Simulation summary

* SnSi2O6 [C222]: DFT (r2SCAN) lattice parameter a 5.188 Å, cell length b 9.555 Å, c-axis length 5.870 Å, density 3.091 g/cm3, average nearest-neighbor distance 1.646 Å, shortest bond length from O to its first coordination sphere 1.608 Å
* Lu2SnO [P4/nmm]: r²SCAN-L D(E) averaged from about 0.2 eV below to about 0.2 eV above E_F 0.131 states/eV per atom